1. Li2SnWO6 (R3): DFT-PBEsol heat of formation -2.11 eV atom⁻¹
2. K4HgCS (R3m), ε_biax = +2% in the (0001) plane, all other strains zero: WC calculated lowest direct bandgap 0.362 eV